1. MnIn$_{2}$SeS$_{3}$ (space group P1), at 600 K: r2SCAN+rVV10 median MFP of heat-carrying phonons 42 nm, median group velocity of heat-carrying phonons 2.1 km s⁻¹, median heat-carrier lifetime 19 ps
2. BiMgRuO$_{6}$ (space group P-31c), at 300 K: r²SCAN frequency at which the normalised accumulated lattice thermal conductivity for 100 nm crystallites reaches 50% 82 1/cm, frequency at which the normalised accumulated lattice thermal conductivity for 100 nm crystallites reaches 90% 231 1/cm
3. BaSi (space group Cmcm), electrons: HSE06+SOC thermopower at 900 K for a doping level of 1e+18 cm⁻³ -4 μV K⁻¹, thermopower at 900 K for a doping level of 1e+19 cm⁻³ -4 μV K⁻¹, thermopower at 900 K for a doping level of 1e+20 cm⁻³ -8 μV K⁻¹, thermopower at 900 K for a doping level of 1e+21 cm⁻³ -39 μV K⁻¹
4. Ca4AsNSe (space group I4mm): r²SCAN largest linear electro-optic coefficient 2.61 pm/V, maximum electro-optic figure of merit n³r 42.5 pm/V, maximum electro-optic figure of merit n³r/ε (ε along the field) 2.77 pm/V
5. ordered Mg$_{0.5}$Cd$_{0.5}$Te (space group R3m), n-type conduction: HSE06+SOC thermopower at 300 K for a doping level of 1e+18 cm⁻³ -246 μV K⁻¹, thermopower at 300 K for a doping level of 1e+19 cm⁻³ -89 μV K⁻¹, thermopower at 300 K for a doping level of 1e+20 cm⁻³ -24 μV K⁻¹
6. BaP$_{8}$ (space group P-1): r²SCAN ⟨ħω_LO⟩ 16 meV
7. BaSrCu$_{2}$Se$_{2}$F$_{2}$ (space group P4mm): r2SCAN+SOC intrinsic conductivity normalised by the relaxation time τ at 900 K 0.00014 ×10¹⁸ per Ω m s
8. MnRhTeO6 (space group P-31c): r2SCAN+U one-dimensional r.m.s. amplitude of vibration of manganese atoms at 298 K 0.075 Å, one-dimensional r.m.s. amplitude of vibration of rhodium atoms at 298 K 0.061 Å, one-dimensional r.m.s. amplitude of vibration of tellurium atoms at 298 K 0.061 Å, one-dimensional r.m.s. amplitude of vibration of oxygen atoms at 298 K 0.079 Å